Within r²SCAN+rVV10, the reaction InCl3(g) → InCl2* + Cl* (dissociative adsorption) at two bonded surface atoms (bare Si and bare Si) on Si(110) surface with its remaining dangling bonds terminated by H (1.25 nm² slab cell) is found to have a change in the product's energy relative to the separated reactants on including ZPE of 0.05 eV.